DFT results

1. B1 hafnium nitride, Pt-for-Hf substitution, on 1 of 16 sublattice sites: PBEsol DOS within ~0.4 eV of EF 0.290 states/eV per atom
2. Ti4NO (I41md), (110) surface, 12.3 Å film: r2SCAN average distance from each atom to its closest neighbor 2.047 angstrom, distance between the top and bottom atomic planes of the slab 11.39 angstrom, minimum atomic pair distance r_min 1.950 angstrom
3. BaMg2S3 (Immm): GAM mean electronic dielectric constant ε∞ 4.588, mean long-wavelength refractive index 2.142
4. WMoS3Te (Pm): GW (G0W0 from PBE) theoretical energy gap 0.96 eV
5. NbMoS3Se (Pm), two-dimensional crystal, thickness of 4 layers: r2SCAN+D3(BJ) (remark: doubtful) work function φ 6.01 eV
6. NbVO5 (P2_1/m), Ta-for-vanadium substitution, Ta doping level: 12.5%: HSE06 lattice constant a 4.045 angstrom, b 3.706 angstrom, cell length c 12.30 angstrom, average bond length at the dopant site (5 nearest neighbors) 1.937 angstrom, volume change per atom 0.445 %
7. Ga5As3Sb2 (Cm), Ge substituting for Sb, 1 in 6: HSE06 (remark: doubtful: it includes the strain energy of another functional's geometry) ΔE_sub 0.87 eV
8. K2TeIBr3 (Fmm2): PBEsol directionally averaged hole effective mass (harmonic mean) 2.101 mₑ, Voigt–Reuss–Hill shear modulus 5.35 GPa, modulus of elasticity (Hill average) 13.73 GPa, highest Gamma-point phonon wavenumber of the calculated cell 163.8 cm-1, E_mix (ref. K2TeI4 and K2TeBr4, both I4/mmm) 3.918 meV per atom, Poisson's ratio (Hill) 0.284
9. AuCuSn2 (P1), neutral Sn-on-Cu antisite (site 1 of 3), 24-atom supercell: r2SCAN+D3(BJ) DOS within ~0.4 eV of EF 0.367 states/eV per atom
10. TaCo2Al (Fm-3m), Mn substituting for Ta, 1 in 8: r2SCAN lattice constant a 5.896 angstrom, average bond length at the dopant site (8 nearest neighbors) 2.558 angstrom, volume change per atom -1.260 %
11. ZrPS (100) (P4/nmm), 8.9 Å slab: r2SCAN+SOC work function φ 4.30 eV
12. α-Cr5Al8, Ge-for-Al substitution (next to 9 Al and 3 Cr), on 1 of 16 sublattice sites: r2SCAN (remark: doubtful) DOS within ~0.4 eV of EF 0.488 states/eV per atom, spin polarisation near the Fermi level -14.99 %, net magnetic moment of the simulation cell (spin only) 8.768 μ_B, highest spin moment of any atom 2.833 μ_B